According to WC, a mercury dopant on an indium site (Hg_In) in ordered In0.5Al0.5P0.5As0.5 in R3m, no. 160 (1 out of 7) (remark: doubtful: it includes the strain energy of another functional's geometry) has a substitution energy of 1.21 eV.

At the PBEsol level, the (001) surface of rock-salt ZrN in Fm-3m (15.9 Å film) shows a work function of 2.37 eV. Experiment gives ZrN (Fm-3m) a work function of 3.9 eV.